crystal; space group; case; method; result
Hf2Hg; I4/mmm; -; r²SCAN; bulk modulus 123 GPa
zinc-blende BePo; F-43m; -; Meep, on r2SCAN+rVV10 with the gap of HSE06; "WGP extinction ratio at λ = 365 nm 8.8 dB; wire-grid pass-axis transmission (365 nm) 82 %"
Sc10Tl4O3; I4/mmm; -; phonons alone in PBEsol, at 300 K; electronic mean free path ℓ at T = 300 K 4.3 nm
A-type thulium monosilicate; -; -; Boltzmann equation in r2SCAN; "r2SCAN BTE coherent share of κ_lat at 300 K 11.87 %; highest-to-lowest directional ratio of lattice thermal conductivity κ_l at 300 K obtained by solving the BTE with r2SCAN force constants 2.06; κ_lat along the lowest-conductivity axis (T = 300 K, BTE, r²SCAN) 2.18 W m-1 K-1; mean relative phonon linewidth at 300 K (BTE, r2SCAN) 2.09 %; average lattice thermal conductivity at 300 K (r2SCAN) 3.58 W m-1 K-1"
LaIrGe3; I4mm; -; the bands' velocities (r2SCAN, with PBEsol's spin-orbit correction); intraband plasma energy at the r2SCAN level 3.62 eV
Y6CN2 (40-1); C2/m; -; r²SCAN; γ_surf 1.19 J m-2
Ho3GaTe2; C2/m; temperature: 300; r2SCAN+rVV10; "four-phonon scattering rate of heat-carrying phonons normalized to their total rate at 300 K (Boltzmann equation, r2SCAN functional) 9.5 %; phonon mean free path at 50% cumulative lattice thermal conductivity at 300 K (BTE, r2SCAN) 36.6 nm"
Sr2ZnAsN; P21/m; -; r2SCAN+rVV10; volume per atom 22.3 A^3/atom
La3Cu3Bi4; I-43d; -; r2SCAN, for one domain at 0 K; absolute c-axis piezoelectric strain coefficient d_33 0.0 pC/N
CsBeF3; Pnma; -; r2SCAN+rVV10; "mass per unit volume 3.76 g/cm3; energy above the lowest-energy combination of other phases 5 meV per atom; energy of cohesion 4.86 eV per atom"
3R-copper indium oxide; -; temperature: 300, mass of: In, mass: 45.0; Boltzmann equation in r2SCAN, with In's mass set to 45; "directionally averaged κ_L at 300 K from the r2SCAN phonon BTE with one element's mass altered 32.08 W m-1 K-1; largest principal value of the r2SCAN BTE lattice thermal conductivity tensor at 300 K with the mass of one element artificially altered 44.96 W m-1 K-1; smallest principal component of the lattice thermal conductivity tensor at 300 K from the Boltzmann transport equation with r²SCAN and a modified mass for one element 25.64 W m-1 K-1; ratio of maximum to minimum directional lattice thermal conductivity at 300 K from the Boltzmann transport equation with r2SCAN and an altered atomic mass for one element 1.75; orientationally averaged lattice thermal conductivity κ_l at 300 K with monoisotopic elements and mass substitution on one species (Peierls–Boltzmann equation, r2SCAN) 33.10 W m-1 K-1; r²SCAN BTE mode-averaged phonon linewidth normalized by frequency at 300 K with mass substitution on one element 1.01 %"
AuSi; P6_3/mmc; -; r²SCAN; "current spin polarization P (majority minus minority) 0.00 %; min. plasma freq. over all directions 7.38 eV; maximum plasma frequency over all directions 7.52 eV; ρ × λ 9.7 10⁻¹⁶ Ω m²; ρ_0λ along the optimal transport axis 9.5 10⁻¹⁶ Ω m²; ρ_0λ along the worst transport axis 9.9 10⁻¹⁶ Ω m²"